Calculated properties

According to r2SCAN, a neutral Se-site vacancy (site 2 of 3) in Tl2SiSe3 in No. 2 (calculated in a cell of 36 atoms) has a largest host-atom relaxation distance of 0.484 Å.

At the M11 level, a neutral Te vacancy (site 6 of 6) in BiInSb2Te6 in P1 (30-atom cell) shows a calculated largest gap near E_F of 3.947 eV and a calculated ε(lowest unoccupied) − ε(highest occupied) of 3.947 eV.

At the r2SCAN level, the (110) SrH4N2 surface in No. 141 (film thickness 7.7 Å) shows a calculated direct band gap of 3.006 eV.

According to r2SCAN, MgZn3Se2S2 in Cmm2 has a G_H of 28.33 GPa, a Young's modulus (Voigt–Reuss–Hill average) of 74.49 GPa, a Poisson's ratio (Voigt–Reuss–Hill average) of 0.315, a polycrystalline longitudinal sound velocity of 4.986 km/s, an isotropic aggregate V_S of 2.594 km/s and an elastic Debye temperature θ_D of 309.3 K.